{"compound": "InAu6Cu", "space_group": "P4/mmm, tetragonal", "method": "r2SCAN", "number of electrons in occupied 5p states per In atom": 2.4, "indium 5p band centre (filled states only, Fermi level at zero) [eV]": -4.42}
{"compound": "ZnCo2Hf", "space_group": "Fm-3m, cubic", "method": "r2SCAN", "density of states at the Fermi level with spin-orbit coupling [per eV per atom]": 0.40, "cohesive energy Ec including the spin-orbit interaction [eV per atom]": 4.44}
{"compound": "Sn2Rh4Ca3", "space_group": "C2/m, monoclinic", "method": "r2SCAN", "orbital-resolved DOS at EF for Ca 3d (eV⁻¹ per Ca atom)": 0.21, "orbital-resolved DOS at EF for Rh 4d (eV⁻¹ per Rh atom)": 0.73, "orbital-resolved DOS at EF for Sn 5s (eV⁻¹ per Sn atom)": 0.053, "orbital-resolved DOS at EF for Sn 5p (eV⁻¹ per Sn atom)": 0.59}
{"compound": "NaTlAgCl3", "space_group": "P21/m", "method": "HSE06", "computed min. direct gap [eV]": 3.43, "computed Eg (with SOC) [eV]": 3.38, "computed SOC-corrected minimum direct gap [eV]": 3.38}